Task: estimate the PBE0-D3(BJ)//ωB97X-D3(BJ) result for the gas-phase reaction Hf(CH3O)3Cp + cyclo[NHSiH2NHSiH2] → Hf(NHSiH2NHSiH2(cyclo[CHCHCHCHCH]))(CH3O)3 (second reactant: a molecular model of a silazane ring of two Si; surface modeled: silicon nitride) (remark: not checked against measurements; the new group bends back onto the metal, which a surface may not allow; a structure keeps a stray imaginary mode).
Answer: 298 K reaction enthalpy -27.5 kJ mol⁻¹

Task: estimate the harmonic transition-state theory on optB88-vdW//rev-vdW-DF2 result for the reaction CCCC* → 2 C2* on Si-terminated MnP-type RhSi(011) (axes b < a < c) (remark: the same calculation in rev-vdW-DF2 missed its lab check on barriers).
Answer: decadic logarithm of the forward rate coefficient in s⁻¹ at 200 °C -11.0, decadic logarithm of the forward rate coefficient in s⁻¹ at 300 °C -6.9, decadic logarithm of the forward rate coefficient in s⁻¹ at 400 °C -4.0 and base-10 logarithm of the per-site reverse rate constant in s⁻¹ at 300 °C and unit coverages 1.5

Task: estimate the B2GP-PLYP-D3(BJ)//ωB97X-D3(BJ) result for the gas-phase dissociative electron attachment e⁻ + iPr → CMe2⁻ + H (parent molecule: isopropyl radical) (remark: not checked against measurements).
Answer: thermodynamic threshold energy at 0 K 4.12 eV

Task: estimate the harmonic transition-state theory on rev-vdW-DF2 result for the reaction cyclo[C(CH3)(NCH3)N(CH3)Si]* → SiN(C(CH3)(NCH3))(CH3)* on Ru(10-11) (remark: this method missed its lab check on barriers; a pose with a barely broken bond is lower; DFT didn't follow the whole path).
Answer: decadic logarithm of the forward rate coefficient in s⁻¹ at 200 °C 6.7, decadic logarithm of the forward rate coefficient in s⁻¹ at 300 °C 7.7 and decadic logarithm of the forward rate coefficient in s⁻¹ at 400 °C 8.4

Q: What does rev-vdW-DF2 give for the elementary step SiO* → O* + Si* on the (111) surface of NiSi terminated by both Ni and Si?
A: The dTS(O-Si), breaking bond is 2.02 Å, the magnitude of the TS imaginary frequency with the slab atoms held fixed is 179 cm^-1, the net Bader charge of the adsorbate at the transition state is -1.07 e and the ΔZPE‡ (forward) is -0.05 eV.

Q: What does r2SCAN meta-GGA give for a Ga atom (bonded to 4 O; 3.73 Å from the defect) at interstitial H (charge -1; as a hydroxyl; nearest metals Ga at 2.4 Å, Ga at 2.5 Å, Zn at 2.5 Å, Zn at 3.2 Å and In at 3.4 Å) in amorphous InGaZnO4 of low density (4.75 g/cm³) (remark: such values missed their lab check; a learned potential made the glass; metals trap two of the electrons, and in HSE06 such forms are almost never as stable as charge +1; includes a lasting rearrangement of the glass)?
A: The ⁷¹Ga NMR quadrupolar coupling parameter C_Q is 18.0 MHz and the asymmetry ηQ of the quadrupole coupling tensor is 0.81.

Task: estimate the r²SCAN + Landauer transport result for the (40-41) twin GB in MoP (WC prototype) (remark: this method missed its lab check on pure metals' clean boundaries; may not be converged).
Answer: RA product 3.51 fΩ m², mean electron reflection probability 68.1 % and area-normalized Landauer conductance 0.1940 ×10¹⁵ S/m²

Q: What does HSE06+D3(BJ)//r²SCAN+rVV10 give for a single Ir adatom on clean GaN(10-10) (before reaction with the surface) (remark: the same calculation in r2SCAN+rVV10 missed its lab check)?
A: The adatom binding energy Eb, free-atom reference (positive = bound) is 3.56 eV.

Task: estimate the PBEsol + Boltzmann transport with a constant mean free path result for Mo2RuB2 (Pnnm) (crystal structure from r2SCAN, cell edges c, a, b in order of increasing length) (remark: not checked against measurements).
Answer: transverse ordinary magnetoresistance Δρ/ρ0 (three-axis mean, B × mean free path = 100 T·nm) 3.9 %, transverse ordinary magnetoresistance Δρ/ρ0 (three-axis mean, B × mean free path = 1000 T·nm) 75 %, orbital Δρ/ρ (B ∥ I, three-axis average, Bℓ = 100 T nm) 2.0 % and orbital Δρ/ρ (B ∥ I, three-axis average, Bℓ = 1000 T nm) 29 %

Q: What does HSE06 hybrid DFT give for the Σ3 (10-10) twin boundary in corundum Al2O3 (remark: not checked against measurements)?
A: The grain-boundary energy, γGB is 0.280 J/m2.

Q: What does r²SCAN + Landauer transport give for an asymmetric 39° GB with boundary planes (2 -1 2) and (3 -7 14) in MoSi2 with the C11b structure (remark: this method missed its lab check on pure metals' clean boundaries; a lower structure may exist; a form of nearly equal energy has another resistance; sensitive to the cell, as the crystal has few channels)?
A: The RA product is 21.5 fΩ m², the ⟨R⟩ for electrons impinging from the (2 -1 2) grain is 72.6 %, the ⟨R⟩ for electrons impinging from the (3 -7 14) grain is 74.5 % and the area-normalized Landauer conductance is 0.03417 ×10¹⁵ S/m².

Q: What does PBEsol ΔSCF on r²SCAN+rVV10 geometries give for a surface O atom (bonded to C and Si; 1.1 Å below the adsorbate-free surface's top heavy atom) beside reacted F2 (split into F (on Si) and HF (with H from the slab, with no bond to the surface)) on 4H-SiC(0001), with one OH on each top Si atom (coverage 1.02 per nm²) (remark: an idealized termination; other products may be lower)?
A: The O 1s core-level binding energy (CLBE, from the surface's pre-adsorption vacuum level, aligned to one measured peak) is 536.64 eV.

Q: What does r²SCAN-D4//PBE0-D3(BJ) give for the gas-phase reaction SiMe2Cl2 + HF → SiMeFCl2 + CH4?
A: The ΔH_298K for the reaction is -140.1 kJ mol⁻¹.

Q: What does LAK on r²SCAN geometries give for an O atom (bonded to 1 In and 3 Zn; 3.51 Å from the defect) at interstitial H (charge +1; as a hydroxyl; nearest metals Zn at 2.5 Å, Zn at 2.5 Å, Zn at 2.5 Å, Zn at 2.6 Å and Zn at 2.7 Å) in non-crystalline In-Zn oxide of metal composition In:Zn = 1:3 (remark: such values missed their lab check; a learned potential made the glass; the sign means little, as η is near 1)?
A: The oxygen-17 quadrupolar coupling C_Q is 1.55 MHz.

Q: What does r²SCAN+rVV10//rev-vdW-DF2 give for CF3CHCHC(CF3)O adsorbed on Al-terminated θ-CuAl2(001) (remark: the same calculation in rev-vdW-DF2 missed its lab check on binding energies)?
A: The harmonic Gibbs free energy of adsorption at 10 Pa and 200 °C is -1.96 eV, the harmonic Gibbs free energy of adsorption at 10 Pa and 300 °C is -1.64 eV and the harmonic Gibbs free energy of adsorption at 10 Pa and 400 °C is -1.32 eV.

Q: What does RPBE at r²SCAN's lattice give for the C interstitial (C_i) in monoclinic zirconium dioxide (charge +4, C1 symmetry, local vibrational mode: the 2nd highest of 4) (remark: its lab check passed, but had no case like this; the structure may be metastable in r2SCAN)?
A: The wave number within the harmonic approximation is 1387 cm^-1.